| Crystal | Space group | Case | Functional | Result |
|---|---|---|---|---|
| C4LuMn4Sc | F222 | - | r2SCAN | calculated Eg 0.00 eV |
| Au3Cu7 | C2/m | +2.4% uniaxial strain along [100] | r2SCAN | calculated Eg 0.00 eV |
| BaYLiSe3 | P21/m | - | HSE06 | calculated lowest direct band-gap energy E_dir 2.304 eV |
| CrHfNaO4 | Pmc2_1 | - | PBE+U | maximum site-projected spin moment 2.960 Bohr magnetons |